DFT results

CuLi2I3 [P-3m1] | GW (G0W0 from PBE) | computed band-gap energy: 2.62 eV
InNi2Sb [Immm], pressure: 8 GPa | PW91 | average DOS within approximately ±0.2 eV of the Fermi level: 0.515 states/eV per atom | mean Fermi velocity ⟨vF⟩: 4.757 10⁵ m/s
Cr3AsO7 [R3m] | PBE+U | enthalpy of formation: -1.95 eV/atom
Lu2Mn2Ga2O9 [Pbam] | PBE+U | net spin moment: 0.00 Bohr magnetons per atom
Zr2CO [Fd-3m] | SevenNet-0 (machine-learned potential) | atomic volume: 12.7 Å³ per atom
Sn3Cu2Au6Pd [P-3m1], pressure: 6 GPa | PET-OMat-S (machine-learned potential) | atomic volume: 17.3 Å³ per atom
Al3Zr3Lu2 [Amm2] | LAK | average DOS within approximately ±0.2 eV of the Fermi level: 0.725 states/eV per atom
SnSi3C4 [Pmm2] | RPBE (remark: doubtful: it includes the strain energy of another functional's geometry) | enthalpy of formation: 0.08 eV/atom
Hf7Sr2O16 [R-3], under biaxial strain of -2.25% in the (0001) plane, other dimensions fixed | DFT-PBE | total energy per atom referenced to zero strain: 18.92 meV atom⁻¹ | direction-averaged in-plane stress σip (positive for tension): -10.79 GPa
ZnPbTe2 [R-3m] | DFT (LDA) | atomic volume: 27.4 Å³ per atom
FePd3B4 [Pm] | DFT-PBEsol | N(EF): 0.402 states/eV per atom | spin polarisation in the vicinity of the Fermi level: -14.27 % | maximum spin magnetic moment on a single atom: 1.036 μ_B
Se (selenium) [P3121], -2% (0001) biaxial strain | DFT-HSE06 | computed band-gap energy: 0.88 eV [experiment: unstrained Se (P3121): band gap = 1.8 eV (298 K)]